At the rev-vdW-DF2//r2SCAN+rVV10 level, the reaction [C4H12NSi]* + Mo(MeCp)(CO)2(NO) → [C4H12NSi]Mo(MeCp)(CO)(NO)* + CO (Mo(MeCp)(CO)2(NO) = dicarbonyl(methylcyclopentadienyl)(nitrosyl)molybdenum) at a full inhibitor layer of bis(dimethylamino)dimethylsilane (bound by SiMe2(NMe2)2 + H* → SiC4H12N* + C2H7N; 1.8 per nm²) on a-Al2O3 (7.2 OH/nm²) (cell footprint 1.11 nm²) (remark: not checked against measurements; one patch of a glass that a learned potential made; the slab has a lower form) shows a final-state energy with products adsorbed, relative to reactants at infinite separation of 0.94 eV and a reaction energy from the separated reactants to the separated products of 1.11 eV.
According to rev-vdW-DF2//r2SCAN+rVV10, the etch step (*Si)3SiF + ClF(g) → (*Si)2SiF2 + *SiCl (ClF breaking the Si-Si back bond) on (111) surface of silicon with one F atop every top-layer Si atom (simulation cell with a 1.15 nm² cross-section parallel to the surface) (remark: not checked against measurements; a ligand bridges two atoms, which the equation doesn't show; other bonds change too) has an energy of reaction, separated reactants to product of -2.34 eV.
At the r2SCAN+rVV10 level, the reaction [C11H19O2]* + Hf(NMe2)4 → NMe2* + [C11H19O2]Hf(NMe2)3* (Hf(NMe2)4 = tetrakis(dimethylamido)hafnium) at a full inhibitor layer of 2,2,6,6-tetramethyl-3,5-heptanedione (enol) (bound by Hthd + OH* → C11H19O2* + H2O; 1.4 per nm²), less one molecule per cell, on a-SiO2 (4.1 OH/nm²) (cell footprint 1.45 nm²) (remark: not checked against measurements; one patch of a glass that a learned potential made; the slab has a lower form) shows a final-state energy with products adsorbed, relative to reactants at infinite separation of 0.76 eV.
According to optB88-vdW//r2SCAN+rVV10, the reaction Hf(NMe2)4 → C8H23HfN4* + H* (by C-H scission; Hf(NMe2)4 = tetrakis(dimethylamido)hafnium) at a full inhibitor layer of iodoethane (bound by EtI → C2H5* + I*; 2.7 per nm²) on bare Cu(111) (1.48 nm² cell) (remark: not checked against measurements; a product has no bond to the surface, and might desorb; the inhibitors move aside, over an unknown barrier) has a final-state energy with products adsorbed, relative to reactants at infinite separation of -0.10 eV.
At the r2SCAN+rVV10//rev-vdW-DF2 level, the reaction Al(CH3)* → Al* + CH3* on Al-terminated Al3Ti(110) (remark: this method puts whole depositions too far uphill) shows a Δ_rE for separately adsorbed species of 0.65 eV.
According to rev-vdW-DF2, W(CH3)2(ads) → W(CH3)(ads) + CH3(ads) on W(110) (remark: this method puts whole depositions too far uphill) has a Δ_rE for separately adsorbed species of 0.28 eV.
According to optB88-vdW//rev-vdW-DF2, the reaction Mo((CH3)3CN)2(N(CH3)2)2* → Mo(CH3C(CH2)(CH3)N)((CH3)3CN)(N(CH3)2)2* + H* on Mo(321) (remark: this method puts whole depositions too far uphill) has a Δ_rE for separately adsorbed species of -1.07 eV.
According to rev-vdW-DF2, the reaction of adsorbed SiH4 with adsorbed Cl to form adsorbed SiH3 and adsorbed HCl on the (110) surface of CsCl-structured RuSi terminated by both Ru and Si (remark: not checked against measurements) has a Δ_rE for separately adsorbed species of 0.74 eV.
According to RPBE//rev-vdW-DF2, the reaction AlCl3* + ScCl3* → AlCl4* + ScCl2* on the Al/Sc-terminated Al3Sc(111) surface (remark: this method puts whole depositions too far uphill) has a Δ_rE for separately adsorbed species of 1.12 eV.
According to r2SCAN+rVV10//rev-vdW-DF2, the formation of SiHF2* and an adsorbed fluorine atom from SiHF3* on silicon-terminated C49-type TiSi2(021) (Miller indices for a < c < b) (remark: not checked against measurements) has a Δ_rE for separately adsorbed species of -0.50 eV.
At the optB88-vdW//r2SCAN+rVV10 level, the reaction [C5H14NSi]* + HfCl4 → Cl* + [C5H14NSi]HfCl3* at a full inhibitor layer of (dimethylamino)trimethylsilane (bound by SiMe3(NMe2) → SiC5H14N* + ½ H2; 2.0 per nm²) on clean Co(0001) (cell footprint 1.47 nm²) (remark: not checked against measurements) shows a final-state energy with products adsorbed, relative to reactants at infinite separation of -1.98 eV.
At the optB88-vdW//rev-vdW-DF2 level, the reaction CF3C(O)2CHC(CF3)O* → hfac* + O* on Ru(0001) (hfac: hexafluoroacetylacetonate) (remark: not checked against measurements) shows a Δ_rE for separately adsorbed species of -1.18 eV.
At the optB88-vdW//rev-vdW-DF2 level, cyclo[SiSiSi]* ring opening to SiSiSi* over Rh(111) (remark: not checked against measurements; an adsorbate's atoms are at most weakly bonded to each other) shows a Δ_rE for separately adsorbed species of 0.04 eV.
At the ωB97M-V//r2SCAN+rVV10 level, the reaction [C6H13S]* + HfCl4 → Cl* + [C6H13S]HfCl3 at a full inhibitor layer of hexanethiol (bound by HexSH + OH* → C6H13S* + H2O; 4.2 per nm²) on a-HfO2 (6.7 OH/nm²) (cell footprint 1.19 nm²) (remark: not checked against measurements; one patch of a glass that a learned potential made; other bonds change too; the separated products may be too high) shows a reaction energy from the separated reactants to the separated products of 0.53 eV.
At the rev-vdW-DF2 level, CH3CH2CH3* → CH3CH2CH2* + H* on the Mo/Si-terminated (110) surface of tetragonal MoSi2 (remark: not checked against measurements) shows a Δ_rE for separately adsorbed species of 0.33 eV.
According to HSE06-D3(BJ)//r2SCAN+rVV10, the reaction O-H* + Hf(NMe2)4 → O-Hf(NMe2)3* + HNMe2 (Hf(NMe2)4 = tetrakis(dimethylamido)hafnium) at a full inhibitor layer of butanethiol (bound by BuSH + OH* → C4H9S* + H2O; 5.2 per nm²), less one molecule per cell, on a-InGaZnO4 (6.9 OH/nm²) (cell footprint 1.16 nm²) (remark: not checked against measurements; a surface atom is drawn up, over an unknown barrier; one patch of a glass that a learned potential made; the slab has a lower form) has a final-state energy with products adsorbed, relative to reactants at infinite separation of 0.33 eV and a reaction energy from the separated reactants to the separated products of -0.01 eV.